Co6Ag2FeNi (Amm2) by PET-OMat-S (machine-learned potential) => volume per atom 12.6 Å³ per atom
triclinic C4H12P10S8 (No. 2), under 1 GPa pressure by rVV10 => volume per atom 15.5 Å³ per atom
tetragonal Al4CuIr5 (No. 123), -0.5% equibiaxial strain in (001) by r2SCAN => volume per atom 13.2 Å³ per atom
C18H10Cl2O2S2 (P-1), +1.5% uniaxial strain along [100], other dimensions held by r2SCAN+D3(BJ) (remark: doubtful) => electron band mass 5.29 m_e
trigonal SbAl4BAs6 (No. 156) by PET-MAD-S 1.6 (machine-learned potential) (remark: without LO-TO splitting) => highest optical phonon frequency at Γ 586 1/cm
wolframite-type nickel tungstate, under 8 GPa pressure by mBJ => net spin moment 0.33 μB per atom
orthorhombic ordered Ta0.5Nb0.5W (No. 47), +1.5% equibiaxial strain in (001) by LDA => calculated electronic band gap 0.00 eV
LiMnAs (P4/nmm) by r2SCAN (remark: not the ground state; doubtful: it relaxed to a cell whose proportions differ from the given one's by over 8%) => heat of formation -0.59 eV atom⁻¹
copper(II) chloride, nanosheet, uniaxial strain εyy = -1.2%, y in-plane and ⊥ shortest lattice vector by HSE03 (remark: doubtful: this k-mesh is coarse for a metal) => electron affinity 5.59 eV
GaBPAs (Pmm2) by SCAN => harmonic mean of the directional hole effective masses 0.219 m_e
tetragonal In5Pt2Zr (No. 139) by PET-OMat-S (machine-learned potential) => GH 28.52 GPa, Young's modulus (Voigt–Reuss–Hill average) 76.93 GPa, c11 121.3 GPa, c12 54.81 GPa, c13 70.66 GPa, c33 132.7 GPa
tetragonal Au6NiPd (No. 139) by r2SCAN => average DOS within approximately ±0.2 eV of the Fermi level 0.447 states/eV per atom
cubic AgCr2S4 (No. 227), moments at tetrahedral angles by LDA => net spin moment 0.00 μB per atom
orthorhombic Ni7PtPdFe3 (No. 47) by SevenNet-0 (machine-learned potential) => lowest q = 0 optical phonon frequency ν_opt (minus sign if imaginary) 44.52 1/cm
trigonal Yb2O2Te (No. 164), under 3 GPa pressure by LAK (remark: 4f levels left out) => harmonic mean of the directional hole effective masses 0.361 m_e
tetragonal ZrAu3NaTe4 (No. 111), -2.4% equibiaxial strain in (100) by LDA => electron band mass 0.29 m_e
Ag2CuF4 (Cmce), +0.5% biaxial strain in the (001) plane by PBEsol => calculated electronic band gap 0.51 eV
rhombohedral lithium aluminate (No. 160) by PBEsol => optical transition energy (median) 9.719 eV
W2TaS2Se2Te2 (P3m1) by r2SCAN => calculated electronic band gap 0.00 eV
tetragonal AlAg6Co (No. 123), +1.5% equibiaxial strain in (001) by r2SCAN => calculated electronic band gap 0.00 eV
monoclinic ordered Cd0.2Zn0.8Se0.6Te0.4 (No. 8) by Stillinger-Weber (force field) => lowest q = 0 optical phonon frequency ν_opt (minus sign if imaginary) 65.31 1/cm
trigonal SnPtZrSe6 (No. 156) by MGGAC (remark: doubtful: the gap is so narrow that the bands may be inverted) => harmonic mean of the directional hole effective masses 0.701 m_e
tetragonal GaIr3La2Si4 (No. 115), under 1.5 GPa pressure by SCAN => average DOS within approximately ±0.2 eV of the Fermi level 0.598 states/eV per atom
monoclinic Zr2HfCo2S8 (No. 12) by PBEsol+DMFT => highest long-lived on-site d-electron moment in the paramagnetic (PM) phase 0.450 μ_B, highest instantaneous on-site magnetic moment of the d electrons 1.392 μ_B, m*/m_band 1.515